Computed values

* AlGa2NP2 (P3m1), +1% biaxial strain parallel to (0001): DFT (r2SCAN) strain energy 2.272 meV/atom, mean in-plane normal stress in the tension-positive convention 2.105 GPa
* MnP-type NiSi (Pnma): DFT (r2SCAN) electron-phonon interaction constant lambda 0.220, electron mean free path λ (300 K) 14.83 nm
* AgRbH3 (I4/mmm), lattice fixed to that of KAgH3: DFT (PBEsol) average nearest-neighbor distance 1.936 Å, average nearest-neighbor distance at the 12-coordinate Rb site 2.839 Å
* CrCo2 (P63/mmc): DFT (PBEsol) computed bandgap 0.00 eV
* Hg2SiGeP4 (I-4): PET-OMat-S (machine-learned potential) G_VRH 37.28 GPa, VRH Young's modulus 94.86 GPa, C11 106.6 GPa, C12 50.59 GPa, C13 54.25 GPa, C33 93.57 GPa
* SrPH (R3m): rMGGAC computed bandgap 1.42 eV
* Nb2YGe2 (I4/mmm): DFT (r2SCAN) (remark: without LO-TO splitting) highest Γ-point phonon frequency 275 1/cm
* Ag2BeSiTe4 (I-4): PET-OMat-S (machine-learned potential) bulk modulus K 45 GPa
* SnTiZn2O6 (R3): hybrid DFT (HSE06) computed bandgap 4.50 eV
* AgAuScY (F-43m): DFT (r2SCAN) volume 21.5 A^3/atom
* AuYBa2O6 (Fm-3m): DFT (PBEsol) G_VRH 78.25 GPa, VRH Young's modulus 198.5 GPa, C11 294.2 GPa, C12 67.23 GPa, C44 60.77 GPa
* Zr4Ta4AgAu3 (I4mm): DFT (PBEsol) computed bandgap 0.00 eV
* TiIrAl3 (P3m1): PET-MAD-S 1.6 (machine-learned potential) lowest optical phonon frequency at Γ (imaginary shown as negative) 115.8 1/cm
* BiP3S2Te4 (R3m): r²SCAN+D3(BJ) lowest optical phonon frequency at Γ (imaginary shown as negative) -194.5 1/cm
* Zn6S2Te3Se (Cm): DFT (r2SCAN) lowest optical phonon frequency at Γ (imaginary shown as negative) 41.71 1/cm
* NiRhIrZr (Pmmm): mBEEF volume 14.3 A^3/atom
* AgPt (P-3m1): DFT (PBEsol) ρ(300 K) 6.8 uOhm cm
* AgIrTe4 (P2/m), 1 GPa: TM volume 25.2 A^3/atom
* RhCdTlCl6 (P312), +1% biaxial strain parallel to (10-10): DFT (r2SCAN) strain energy 0.524 meV/atom, mean in-plane normal stress in the tension-positive convention 0.293 GPa
* GaNiPd (P4/nmm): DFT (r2SCAN) ρ_calc 9.727 g/cc, average nearest-neighbor distance 2.436 Å, a-axis lattice constant 3.536 Å, length of lattice vector c 6.412 Å, average nearest-neighbor distance at the 9-coordinate Ga site 2.494 Å
* Pb2Y (Cmcm), +0.75% biaxial strain parallel to (100): DFT (PBEsol) (remark: without LO-TO splitting) highest Γ-point phonon frequency 151 1/cm
* SiBr2Cl (C2/m), 0.5 GPa: BEEF-vdW volume 34.2 A^3/atom
* In2Pt3Te2 (R-3m): DFT (r2SCAN) formation energy -0.32 eV atom⁻¹
* Fe2SrSiP (I4mm): vdW-DF-cx density of states within about 0.2 eV of the Fermi energy 0.751 states/eV per atom